HSE06 hybrid DFT gives the O-for-C substitution in the near-interface region of SiO2 on polar-oriented 4H-SiC (SiO2/4H-SiC(000-1) (C face) interface 2, site in the 4H-SiC 6.2 Å from the interface, 4 Si neighbours) (remark: one site in one model; this method missed its lab check; includes rebonding) a fixed-geometry +1 → 0 level above the valence-band edge of 4H-SiC of 2.94 eV, a structural relaxation energy after vertical charging, q = +1 to q = 0 of 0.56 eV, a fixed-geometry 0 → +1 level above the valence-band edge of 4H-SiC of 0.65 eV, a structural relaxation energy after vertical charging, q = 0 to q = +1 of 1.73 eV and a 1D configuration coordinate offset ΔQ, charge states +1/0 of 5.9 amu^½ Å.